Crystal & Symmetry & Case & Method & Remark & on-site force constant of Nb along the softest direction [eV/Å²] & Nb self-force constant in the principal direction of intermediate stiffness [eV/Å²] & Maximum principal value of the onsite force-constant tensor Φ$_{ii}$ of the niobium atom [eV/Å²] \\
\hline
4H-SiC & P63mc & Nb on Si's site, 4H polytype, quasi-cubic (k) Si site, charge -1, 2 unpaired electrons & HSE06 & rough, as its electronic state depends on the k-points & 13.0 & 27.1 & 27.1 \\